V3W6Cr2 [C2/m] was studied in DFT-r2SCAN, where its vanadium 3d density of states at the Fermi energy per eV per vanadium atom equals 0.50, its tungsten 5d density of states at the Fermi energy per eV per tungsten atom equals 0.25 and its chromium 3d density of states at the Fermi energy per eV per chromium atom equals 0.30.

Ga2PdSc [Pnma] was studied in DFT-r2SCAN, where its scandium 3d density of states at the Fermi energy per eV per scandium atom equals 0.59, its palladium 4d density of states at the Fermi energy per eV per palladium atom equals 0.17, its gallium 4s density of states at the Fermi energy per eV per gallium atom equals 0.021 and its gallium 4p density of states at the Fermi energy per eV per gallium atom equals 0.27.

AgRu2Y6 [Immm] was studied in DFT-r2SCAN, where its yttrium 4d density of states at the Fermi energy per eV per yttrium atom equals 0.90, its ruthenium 4d density of states at the Fermi energy per eV per ruthenium atom equals 0.42 and its silver 4d density of states at the Fermi energy per eV per silver atom equals 0.066.

CuBiCsTe3 [P2_1/m] was studied in r²SCAN+rVV10, where its bismuth 6s density of states at the Fermi energy per eV per bismuth atom equals 0.097, its bismuth 6p density of states at the Fermi energy per eV per bismuth atom equals 0.060, its copper 3d density of states at the Fermi energy per eV per copper atom equals 0.45, its tellurium 5s density of states at the Fermi energy per eV per tellurium atom equals 0.006 and its tellurium 5p density of states at the Fermi energy per eV per tellurium atom equals 0.71.